{"formula": "Na₆HgBr₆Cl₂", "sg": "Fm3̄m, no. 225", "xc": "HSE", "calculated minimum direct energy gap [eV]": 3.09, "bandgap calculated with spin–orbit coupling (SOC) [eV]": 3.05, "calculated minimum direct band gap with spin-orbit coupling [eV]": 3.05}
{"formula": "HgPuO4", "sg": "P21/c", "xc": "r2SCAN+U", "calculated minimum direct energy gap [eV]": 1.48, "bandgap calculated with spin–orbit coupling (SOC) [eV]": 1.29}